| compound | symmetry | case | theory | remark | result |
|---|---|---|---|---|---|
| ScNiZn4 | P-6m2 | - | DFT (PBEsol) | - | heat of formation -0.31 eV atom⁻¹ |
| N1 Sc2 | I4$_1$/amd | - | HSE12s | - | theoretical energy gap 0.00 eV |
| As1 B5 P1 Sb3 | R3m | ε$_{biax}$ = +0.75% in the (10$\bar{1}$0) plane | DFT (PBEsol) | - | min. optical phonon freq. at Γ (imag. as negative) 69.18 cm-1 |
| Cu1 Ga3 P2 Se2 | P$\bar{4}$m2 | - | DFT-LDA | - | volume per atom 20.5 Å³/atom |
| Al1 In1 Mg1 O4 | R3m | - | r²SCAN+rVV10 | - | effective mass of electrons 0.33 m0 |
| Au4 Sb1 Sn1 | C2/m | - | DFT (PBEsol) | - | density of electronic states g(E) within roughly 0.2 eV on either side of the Fermi level 0.417 states/eV per atom; orientationally averaged unscreened plasma frequency 7.770 eV; directionally averaged resistivity–mean free path product 9.309 10⁻¹⁶ Ω m² |
| Ga2 Pd1 Rh3 | P2/m | - | DFT (r2SCAN) | - | volume per atom 13.9 Å³/atom |
| ZrVSb | I4/mmm | - | HSEsol+SOC | without LO-TO splitting | maximum zone-center phonon frequency (no LO-TO splitting) 305 cm-1 |
| Al1 Ni5 | Cmmm | - | PBEsol+SOC | - | magnetization M 0.21 μ_B/atom |
| Ga4PAs2Sb | P-42m | - | vdW-DF3-opt2 | - | heat of formation -0.26 eV atom⁻¹ |
| Ca1 In1 Li1 Lu1 | F$\bar{4}$3m | - | HSE12s+SOC | - | density of electronic states g(E) within roughly 0.2 eV on either side of the Fermi level 0.511 states/eV per atom; average Fermi velocity 4.783 10⁵ m/s; arithmetic mean of the Voigt and Reuss shear moduli 30.01 GPa; Young's modulus (Voigt–Reuss–Hill average) 71.88 GPa; elastic stiffness constant C$_{11}$ 65.15 GPa; elastic stiffness constant C$_{12}$ 26.89 GPa |
| ordered Mg$_{0.4}$Cd$_{0.6}$S$_{0.8}$Se$_{0.2}$ | Imm2 | ε$_{biax}$ = +1.5% in the (001) plane | DFT (PBEsol) | - | min. optical phonon freq. at Γ (imag. as negative) 40.13 cm-1; mean clamped-ion dielectric constant 5.505; polarization-averaged long-wavelength refractive index 2.346 |
| C4 Si1 Ta2 V1 | P3m1 | at the lattice parameters of Ta$_2$NbSiC$_4$ | hybrid DFT (HSE06) | - | density of electronic states g(E) within roughly 0.2 eV on either side of the Fermi level 0.410 states/eV per atom |
| Cs2MgI4 | I4/mmm | - | PET-MAD-S 1.6 (machine-learned potential) | without LO-TO splitting | maximum zone-center phonon frequency (no LO-TO splitting) 177 cm-1 |
| Cl1 Gd1 Te1 | P4/nmm | - | DFT (r2SCAN) | - | magnetization M 2.33 μ_B/atom |
| C1 Hf6 N1 O1 | P312 | - | MS-B86bl | - | volume per atom 15.4 Å³/atom |
| Hf1 Te6 Ti2 | P$\bar{3}$1m | ε$_{biax}$ = -2% in the (0001) plane | r²SCAN+D3(BJ) | doubtful | ΔE vs. the undeformed cell 7.261 meV per atom |
| Te | R$\bar{3}$ | at 1 GPa | DFT (r2SCAN) | - | min. optical phonon freq. at Γ (imag. as negative) 64.83 cm-1 |
| Ta4 W3 | I4/mmm | - | MACE-MPA-0 (machine-learned potential) | - | elastic stiffness constant C$_{44}$ 70.55 GPa; Poisson's ratio (Hill) 0.357; polycrystalline P-wave velocity 4.748 km s⁻¹; shear sound speed (polycrystalline) 2.239 km s⁻¹; Debye temperature from elastic wave velocities 290.4 K |
| Mg5CdS2Se4 | P1 | - | DFT (r2SCAN) | - | heat of formation -1.40 eV atom⁻¹ |
| Cu3 Sn1 | P6$_3$/mmc | ε$_{biax}$ = +2% in the (0001) plane | DFT (PBEsol) | doubtful | ΔE vs. the undeformed cell 5.813 meV per atom |
| InAlSTe | Pm | -1% biaxial strain in the (001) plane | PET-OMAD-S+D3(BJ) (machine-learned potential) | doubtful: it relaxed to a cell whose proportions differ from the given one's by over 8% | volume per atom 23.2 Å³/atom |
| Hf1 N4 Ta1 Zr2 | P2/m | - | hybrid DFT (HSE06) | - | theoretical energy gap 0.00 eV |
| BaSrInAsO6 | F-43m | - | QSGW | - | theoretical energy gap 3.20 eV |